First-principles data

Nb2Zr2Sr3O12 (No. 166) was studied in r2SCAN, where its average Bader charge of Sr equals 1.65 e, its average Bader charge of Zr equals 2.66 e, its average Bader charge of Nb equals 2.91 e and its average Bader charge of O equals -1.34 e.
Within r2SCAN, Yb2PdB2O6 (No. 2) is found to have a theoretical energy gap including spin-orbit interaction of 0.00 eV.
Within r2SCAN, alluaudite-type NaCu4As3O12 is found to have a first-order pressure coefficient of the electronic gap of -63.5 meV/GPa, a theoretical bandgap volume deformation potential α_V of 4.41 eV, a theoretical dE_g^dir/d ln V of 4.39 eV, a fractional change in magnetic moment per fractional change in volume of 0.02 and a bulk modulus of 69.4 GPa.
Within r2SCAN, GaNi8B2 (No. 12) is found to have a CIE 1976 lightness of 81, an a* of 0.00, a colour coordinate b* of 6 and a C* of 6.
In3Eu8 (No. 2) was studied in r2SCAN, where its stiffness matrix element C24 equals 0.5 GPa, its stiffness matrix element C25 equals 5.0 GPa, its stiffness matrix element C26 equals -0.8 GPa, its stiffness matrix element C34 equals -0.5 GPa, its stiffness matrix element C35 equals -2.3 GPa and its stiffness matrix element C36 equals 0.4 GPa.
Within r2SCAN, InKGe2O6 (No. 15) is found to have a hull distance of 0.0 meV per atom, a cohesive energy E_c of 4.72 eV per atom and a calculated density of 4.89 g/cc.
Within r²SCAN+rVV10, PtRhSr6 (No. 38) is found to have an average QTAIM atomic volume of Sr of 32.1 Å³, an average QTAIM atomic volume of Rh of 52.5 Å³ and an average QTAIM atomic volume of Pt of 50.8 Å³.
NiGeO3 (No. 51) was studied in r²SCAN+U, where its per-atom electron population of the occupied Ni(3d) states equals 8.2, its centroid of the occupied Ni 3d PDOS (E_VBM = 0) equals -3.04 eV, its per-atom electron population of the occupied Ge(4s) states equals 0.6, its centroid of the occupied Ge 4s PDOS (E_VBM = 0) equals -8.49 eV, its per-atom electron population of the occupied Ge(4p) states equals 1.0 and its centroid of the occupied Ge 4p PDOS (E_VBM = 0) equals -5.49 eV.
IrMgTb4 (No. 216) was studied in r2SCAN (remark: metallic, and in good metals electrons carry most of the heat), where its κ_e (Wiedemann–Franz, 300 K) equals 3.1 W/mK, its B/G ratio equals 2.27, its compressional wave velocity equals 3.30 km s⁻¹, its speed of sound (transverse waves) equals 1.74 km s⁻¹, its average elastic wave velocity v_m equals 1.95 km s⁻¹, its Debye characteristic temperature equals 193 K and its κ_ph,min equals 0.42 W/mK.
PtRhZrMg (No. 216) was studied in r2SCAN (remark: elastically unstable), where its calculated density equals 10.3 g/cc.
Y2CaO2 (No. 139) was studied in r²SCAN+rVV10, where its unscreened Drude plasma frequency ħω_p equals 3.13 eV, its minimum unscreened ħω_p over polarizations equals 0.85 eV, its energy of the lowest-lying plasmon equals 2.71 eV, its width of the transparency window above the plasmon equals 1.34 eV, its plasmonic quality factor −ε_1/ε_2 at 633 nm equals 0.34 and its solar absorptance of an opaque sample equals 48 %.
Within r²SCAN+U, RuCoAcO6 (No. 149) is found to have a first-neighbor distance r(Co–O) of 1.89 Å, a first-neighbor distance r(Ru–O) of 1.92 Å and a first-neighbor distance r(Ac–O) of 2.51 Å.